DFT results

MACE-MPA-0 (machine-learned potential) gives BaSrIrO4 [I4mm] (+3% shear, axes [110] and [001]) a strain energy of 1.768 meV per atom and a τ of 1.252 GPa.
DFT-PBEsol predicts that HfZr3O8 [Pmm2] (uniaxial [001] strain of +2.4%) has an average volume per atom of 11.2 A^3/atom.
SCAN gives BaGa2H2 [P-3m1] an E_f of -0.51 eV atom⁻¹.
When SrTiO3 (Pm-3m) is measured, the bulk modulus is 172 GPa. rigid-ion Morse (force field) predicts that cubic SrTiO3 has a bulk modulus B0 of 169 GPa.
DFT-PBE predicts that ZrTa3Si4 [Pmm2] has a DOS near EF (about ±0.2 eV) of 0.439 states/eV per atom.
DFT-PBE predicts that Re [P63/mmc] (+1% uniaxial strain along [0001]) has an average strain perpendicular to the loading direction of -0.244 %.
PBE+D3(BJ) gives GaBNAs [P-6m2] an E_f of 0.20 eV atom⁻¹.
DFT-PBEsol predicts that MgIr2O4 [Fd-3m] ((001) biaxial strain, ε = +1%) has an average volume per atom of 11.7 A^3/atom.
DFT-PBEsol gives TiGeSi [F222] ((001) biaxial strain, ε = +0.5%) a lattice parameter a of 4.901 angstrom, a unit cell dimension b of 8.405 angstrom, a c of 8.601 angstrom, a mass per unit volume of 5.571 g cm⁻³, a mean nearest-neighbour distance of 2.572 angstrom and a minimum first-shell coordination distance d_min of Si of 2.571 angstrom.
PET-OMAD-S (machine-learned potential) predicts that Sc4GaN5 [R-3m] has a C44 of 98.43 GPa, a Poisson's ratio (Voigt–Reuss–Hill average) of 0.243, a polycrystalline longitudinal sound velocity of 8.470 km s⁻¹, a transverse acoustic velocity vT in polycrystalline form of 4.936 km s⁻¹ and a Debye temperature from elastic wave velocities of 737.9 K.
PET-OMat-S (machine-learned potential) predicts that VSi [Amm2] has an E_f of -0.34 eV atom⁻¹.
When unstrained HfO2 (amorphous) is measured, the band gap is 5.7 eV (electron energy loss spectroscopy). PBE0@PBE gives anatase HfO2 ((001) biaxial strain, ε = -1%) a computed electronic band gap of 7.10 eV.
PBE+D4 gives a sheet of InSe an E_vac − E_VBM of 6.11 eV.
PBE0 predicts that SrPbSn2O6 [Amm2] has a computed minimum direct energy gap of 4.132 eV.
PBE+U gives BaGdFe4O7 [P2_1] a magnetic moment of 0.61 μB/atom.
DFT-r2SCAN gives YAl2N3 [P2_1/m] a computed minimum direct energy gap of 1.984 eV.
DFT-r2SCAN predicts that PtCoOSe [R3m] (remark: doubtful: it includes the strain energy of another functional's geometry) has an E_f of -0.40 eV atom⁻¹.
MACE-MPA-0+D3(BJ) (machine-learned potential) gives AgH2N [P4_2/ncm] an average volume per atom of 9.5 A^3/atom.
DFT-r2SCAN gives GaB5N4As2 [P3m1] (remark: doubtful) a DOS near EF (about ±0.4 eV) of 0.100 states/eV per atom.
Stillinger-Weber (force field) predicts that a sheet of WMoTe4 (εyy = +1.5%, other strain components zero, y in-plane and ⊥ shortest lattice vector) has a strain energy of 2.190 meV per atom and a uniaxial membrane stress (negative in compression) of 1.260 N/m.
TASK gives In2GaYN4 [Pm] (+1% uniaxial strain along [001]) (remark: doubtful) a hole effective mass (harmonic mean over directions) of 1.786 m0.
DFT-PBE predicts that V3Ga2C [P4132] has a magnetic moment of 0.00 μB/atom.
MACE-MPA-0 (machine-learned potential) predicts that HfSnSi2O8 [Pm] has an E_f of -2.62 eV atom⁻¹.
SevenNet-0 (machine-learned potential) gives Pb6Se5Te [P3m1] a bulk modulus B0 of 27 GPa.